DFT results

According to r²SCAN, Bi2MoO6 (Pca21) (remark: signs depend on the cell's orientation) has a piezoelectric strain constant d15 of 77.5 pC/N, a piezoelectric strain constant d24 of -1.6 pC/N, a piezoelectric strain constant d31 of 18.6 pC/N, a piezoelectric strain constant d32 of -3.5 pC/N and a piezoelectric strain constant d33 of 31.7 pC/N.
At the r2SCAN+rVV10 and r2SCAN level, MgHg$_{2}$CdS$_{4}$ (I-42m, tetragonal) (remark: signs depend on the cell's orientation) shows a piezoelectric strain constant d14 of 26.5 pC/N and a piezoelectric strain constant d36 of 19.0 pC/N.
At the r²SCAN level, chalcopyrite AgAlSe$_{2}$ (remark: signs depend on the cell's orientation) shows a piezoelectric strain constant d14 of 13.1 pC/N and a piezoelectric strain constant d36 of 2.8 pC/N.
At the r²SCAN level, Cu$_{2}$CdGeSe$_{2}$S$_{2}$ (Fmm2, orthorhombic) (remark: signs depend on the cell's orientation) shows a piezoelectric strain constant d15 of -3.4 pC/N, a piezoelectric strain constant d24 of 6.2 pC/N, a piezoelectric strain constant d31 of -1.6 pC/N, a piezoelectric strain constant d32 of 1.2 pC/N and a piezoelectric strain constant d33 of 1.9 pC/N.
According to r²SCAN, Zn$_{2}$GeSiAs$_{4}$ (I-4, tetragonal) (remark: signs depend on the cell's orientation) has a piezoelectric strain constant d14 of -1.2 pC/N, a piezoelectric strain constant d15 of 0.2 pC/N, a piezoelectric strain constant d31 of -0.3 pC/N and a piezoelectric strain constant d36 of -2.7 pC/N.
At the PBEsol+U level, CuV$_{3}$O$_{8}$ (Cm, monoclinic) (remark: signs depend on the cell's orientation) shows a piezoelectric strain constant d11 of -16.7 pC/N, a piezoelectric strain constant d12 of 8.7 pC/N, a piezoelectric strain constant d13 of 8.6 pC/N, a piezoelectric strain constant d15 of 8.3 pC/N, a piezoelectric strain constant d24 of 13.1 pC/N and a piezoelectric strain constant d26 of -24.3 pC/N.
At the r2SCAN+U and HSE06 level, CuCoAs$_{2}$O$_{7}$ (P1, triclinic) (remark: signs depend on the cell's orientation) shows a piezoelectric strain constant d21 of -0.5 pC/N, a piezoelectric strain constant d22 of 1.2 pC/N, a piezoelectric strain constant d23 of 1.5 pC/N, a piezoelectric strain constant d24 of -4.9 pC/N, a piezoelectric strain constant d25 of 6.1 pC/N and a piezoelectric strain constant d26 of 0.1 pC/N.
According to r²SCAN, Zn3MoN4 (Pmn21) (remark: signs depend on the cell's orientation) has a piezoelectric strain constant d15 of 2.1 pC/N, a piezoelectric strain constant d24 of 5.1 pC/N, a piezoelectric strain constant d31 of 2.2 pC/N, a piezoelectric strain constant d32 of 1.5 pC/N and a piezoelectric strain constant d33 of -3.8 pC/N.
According to r2SCAN+U and HSE06, Sr2V3O9 (Cc) (remark: signs depend on the cell's orientation) has a piezoelectric strain constant d31 of 0.5 pC/N, a piezoelectric strain constant d32 of 0.9 pC/N, a piezoelectric strain constant d33 of -5.5 pC/N and a piezoelectric strain constant d35 of -4.8 pC/N.
At the r2SCAN+rVV10 and r2SCAN level, HfZrS$_{6}$ (Pm, monoclinic) (remark: signs depend on the cell's orientation) shows a piezoelectric strain constant d11 of 0.0 pC/N, a piezoelectric strain constant d12 of 0.0 pC/N, a piezoelectric strain constant d13 of 0.1 pC/N, a piezoelectric strain constant d15 of 0.7 pC/N, a piezoelectric strain constant d24 of 0.2 pC/N and a piezoelectric strain constant d26 of 0.0 pC/N.
At the r²SCAN level, 14H-SiC (remark: signs depend on the cell's orientation) shows a piezoelectric strain constant d15 of 0.2 pC/N, a piezoelectric strain constant d22 of 0.0 pC/N, a piezoelectric strain constant d31 of 0.0 pC/N and a piezoelectric strain constant d33 of 0.0 pC/N.
According to r2SCAN+rVV10 and r2SCAN, InAl$_{2}$Sb$_{3}$ (Cc, monoclinic) (remark: signs depend on the cell's orientation) has a piezoelectric strain constant d11 of 0.8 pC/N, a piezoelectric strain constant d12 of -0.9 pC/N, a piezoelectric strain constant d13 of 0.1 pC/N, a piezoelectric strain constant d15 of 1.3 pC/N, a piezoelectric strain constant d24 of 1.0 pC/N and a piezoelectric strain constant d26 of -1.7 pC/N.
According to r2SCAN+rVV10 and r2SCAN, LaGaSe$_{2}$ (Pm, monoclinic) (remark: signs depend on the cell's orientation) has a piezoelectric strain constant d31 of -2.4 pC/N, a piezoelectric strain constant d32 of -1.4 pC/N, a piezoelectric strain constant d33 of 3.8 pC/N and a piezoelectric strain constant d35 of -0.6 pC/N.
At the r2SCAN+rVV10 and r2SCAN level, 4H-SnS2 (P63mc) (remark: signs depend on the cell's orientation) shows a piezoelectric strain constant d15 of 6.0 pC/N, a piezoelectric strain constant d31 of -0.1 pC/N and a piezoelectric strain constant d33 of 0.9 pC/N.
According to r²SCAN, LaMgCuP2 (P3m1) (remark: signs depend on the cell's orientation) has a piezoelectric strain constant d15 of -12.6 pC/N, a piezoelectric strain constant d22 of 3.9 pC/N, a piezoelectric strain constant d31 of -4.1 pC/N and a piezoelectric strain constant d33 of 11.1 pC/N.
According to r2SCAN+rVV10 and r2SCAN, Al$_{2}$Se$_{3}$ (Cc, monoclinic) (remark: signs depend on the cell's orientation) has a piezoelectric strain constant d11 of -3.1 pC/N, a piezoelectric strain constant d12 of 2.5 pC/N, a piezoelectric strain constant d13 of 0.4 pC/N, a piezoelectric strain constant d15 of -2.1 pC/N, a piezoelectric strain constant d24 of 1.7 pC/N and a piezoelectric strain constant d26 of 3.7 pC/N.
At the r2SCAN+U and HSE06 level, huntite-type erbium iron borate (No. 155) (remark: signs depend on the cell's orientation) shows a piezoelectric strain constant d11 of -7.3 pC/N and a piezoelectric strain constant d14 of 14.8 pC/N.
At the r2SCAN+rVV10 and r2SCAN level, BaAg$_{2}$GeTeS$_{3}$ (P1, triclinic) (remark: signs depend on the cell's orientation) shows a piezoelectric strain constant d11 of -12.9 pC/N, a piezoelectric strain constant d12 of 9.4 pC/N, a piezoelectric strain constant d13 of -7.5 pC/N, a piezoelectric strain constant d14 of 2.1 pC/N, a piezoelectric strain constant d15 of 11.5 pC/N and a piezoelectric strain constant d16 of 6.0 pC/N.
According to r²SCAN, Ba$_{2}$MoO$_{3}$F$_{4}$ (Cc, monoclinic) (remark: signs depend on the cell's orientation) has a piezoelectric strain constant d11 of 3.0 pC/N, a piezoelectric strain constant d12 of 5.7 pC/N, a piezoelectric strain constant d13 of -9.5 pC/N, a piezoelectric strain constant d15 of 18.8 pC/N, a piezoelectric strain constant d24 of 2.7 pC/N and a piezoelectric strain constant d26 of -3.5 pC/N.
According to r²SCAN, KLaP$_{4}$O$_{12}$ (P2$_{1}$, monoclinic) (remark: signs depend on the cell's orientation) has a piezoelectric strain constant d14 of 4.5 pC/N, a piezoelectric strain constant d16 of -0.6 pC/N, a piezoelectric strain constant d21 of 2.2 pC/N, a piezoelectric strain constant d22 of 5.0 pC/N, a piezoelectric strain constant d23 of -2.4 pC/N and a piezoelectric strain constant d25 of 3.5 pC/N.
At the r²SCAN level, CaB$_{2}$C$_{6}$ (Fmm2, orthorhombic) (remark: signs depend on the cell's orientation) shows a piezoelectric strain constant d15 of -2.7 pC/N, a piezoelectric strain constant d24 of -1.1 pC/N, a piezoelectric strain constant d31 of -1.4 pC/N, a piezoelectric strain constant d32 of 1.2 pC/N and a piezoelectric strain constant d33 of 1.8 pC/N.
At the r²SCAN level, GaPO$_{3}$Se (P1, triclinic) (remark: signs depend on the cell's orientation) shows a piezoelectric strain constant d11 of -0.8 pC/N, a piezoelectric strain constant d12 of -0.5 pC/N, a piezoelectric strain constant d13 of -2.1 pC/N, a piezoelectric strain constant d14 of 3.0 pC/N, a piezoelectric strain constant d15 of 0.5 pC/N and a piezoelectric strain constant d16 of 1.7 pC/N.
At the r²SCAN level, Sc$_{2}$Zr$_{8}$O$_{19}$ (P-4m2, tetragonal) (remark: signs depend on the cell's orientation) shows a piezoelectric strain constant d15 of -19.1 pC/N and a piezoelectric strain constant d31 of 0.2 pC/N.
At the r2SCAN+rVV10 and r2SCAN level, In$_{2}$AlSb$_{3}$ (I-4m2, tetragonal) (remark: signs depend on the cell's orientation) shows a piezoelectric strain constant d15 of -3.2 pC/N and a piezoelectric strain constant d31 of -1.4 pC/N.
According to r²SCAN, SrLaInO$_{4}$ (Pca2$_{1}$, orthorhombic) (remark: signs depend on the cell's orientation) has a piezoelectric strain constant d15 of -1.7 pC/N, a piezoelectric strain constant d24 of 0.2 pC/N, a piezoelectric strain constant d31 of -4.0 pC/N, a piezoelectric strain constant d32 of 1.3 pC/N and a piezoelectric strain constant d33 of 1.1 pC/N.
At the r2SCAN+rVV10 and r2SCAN level, BaAu2SnSe3S (P1) (remark: signs depend on the cell's orientation) shows a piezoelectric strain constant d21 of -5.3 pC/N, a piezoelectric strain constant d22 of -1.0 pC/N, a piezoelectric strain constant d23 of 5.0 pC/N, a piezoelectric strain constant d24 of 1.7 pC/N, a piezoelectric strain constant d25 of 1.8 pC/N and a piezoelectric strain constant d26 of -4.5 pC/N.
At the r²SCAN level, Ca2ScAlS5 (Cmc21) (remark: signs depend on the cell's orientation) shows a piezoelectric strain constant d15 of 8.0 pC/N, a piezoelectric strain constant d24 of 6.1 pC/N, a piezoelectric strain constant d31 of 1.3 pC/N, a piezoelectric strain constant d32 of -8.1 pC/N and a piezoelectric strain constant d33 of 19.6 pC/N.
At the r2SCAN+rVV10 and PBEsol+U level, Mg$_{3}$MnTe$_{4}$ (P-4m2, tetragonal) (remark: signs depend on the cell's orientation) shows a piezoelectric strain constant d15 of -7.3 pC/N and a piezoelectric strain constant d31 of -3.2 pC/N.
At the r²SCAN level, InGa$_{2}$N$_{3}$ (Cmc2$_{1}$, orthorhombic) (remark: signs depend on the cell's orientation) shows a piezoelectric strain constant d15 of 4.6 pC/N, a piezoelectric strain constant d24 of 3.9 pC/N, a piezoelectric strain constant d31 of 2.3 pC/N, a piezoelectric strain constant d32 of 2.2 pC/N and a piezoelectric strain constant d33 of -4.7 pC/N.
At the r2SCAN+U and HSE06 level, CoMnP2O7 (P1) (remark: signs depend on the cell's orientation) shows a piezoelectric strain constant d21 of -0.8 pC/N, a piezoelectric strain constant d22 of 2.9 pC/N, a piezoelectric strain constant d23 of -3.6 pC/N, a piezoelectric strain constant d24 of 1.2 pC/N, a piezoelectric strain constant d25 of 2.7 pC/N and a piezoelectric strain constant d26 of 0.6 pC/N.
According to r2SCAN+rVV10 and r2SCAN, BaSn$_{3}$S$_{4}$ (Pm, monoclinic) (remark: signs depend on the cell's orientation) has a piezoelectric strain constant d31 of -17.0 pC/N, a piezoelectric strain constant d32 of 11.6 pC/N, a piezoelectric strain constant d33 of 3.5 pC/N and a piezoelectric strain constant d35 of 11.5 pC/N.
According to r2SCAN+rVV10 and r2SCAN, Zn$_{2}$Sn$_{2}$SbP$_{3}$ (C2, monoclinic) (remark: signs depend on the cell's orientation) has a piezoelectric strain constant d14 of 0.1 pC/N, a piezoelectric strain constant d16 of -0.6 pC/N, a piezoelectric strain constant d21 of -0.5 pC/N, a piezoelectric strain constant d22 of 0.3 pC/N, a piezoelectric strain constant d23 of -0.1 pC/N and a piezoelectric strain constant d25 of 1.1 pC/N.